Computed values

crystal; space group; method; shear modulus [GPa]; Young modulus [GPa]
Y4SbO4I; C2/m; DFT-r2SCAN; 39; 100
TlPb₂BiSe₄; P4/mmm; r2SCAN+rVV10; 24; 63